Simulation summary

CdSeO$_3$ (cadmium selenite) (#62), N substitutional on O (1-fold site), 4.17% N doping
functional: PBEsol
unit-cell parameter a: 6.288 angstrom
lattice constant b: 8.099 angstrom
lattice parameter c: 5.326 angstrom
average distance from the dopant site to its nearest neighbor: 1.754 angstrom
atomic volume change ΔΩ/Ω$_0$: 0.380 %

MoP (molybdenum phosphide) (#187), (11-20) slab, slab thickness = 9.7 Å
functional: PBE
vacuum work function: 4.56 eV

HfSnO$_4$ (#65), (100) slab, slab thickness = 13.4 Å
functional: HSE06@PBE
electron affinity χ: 5.44 eV

Ti$_6$AlTlN$_2$ (#225)
functional: PET-OMat-S (machine-learned potential)
formation energy per atom: -0.88 eV per atom

HfTiSn$_2$S$_8$ (#156)
functional: PBE+D3(BJ)
unit-cell parameter a: 3.582 angstrom
lattice parameter c: 22.92 angstrom

4H-barium ruthenate
functional: PBEsol
unit-cell parameter a: 5.703 angstrom
lattice parameter c: 9.455 angstrom
observed: a = 5.73, c = 9.5 Å (4H, ceramic)

NbN (niobium nitride) (#109), neutral Nb vacancy, N-rich environment, 36 atoms per supercell
functional: PBE
ΔE$_f$: 1.39 eV

B31 nickel monosilicide, (001) slab, slab thickness = 11.0 Å
functional: PBE
vacuum work function: 4.41 eV
observed: NiSi (Pnma): work function = 4.84 eV (approximate value)